* NaBeSb (P63/mmc), temperature: 900, bands: hse06, carriers: electrons, doping: 19: strained cells' stresses (r²SCAN+rVV10) longitudinal modulus C_L as entered in AMSET 76 GPa
* Hg2ZnTe2S (#36): strained cells' stresses (r²SCAN+rVV10) longitudinal modulus C_L as entered in AMSET 75 GPa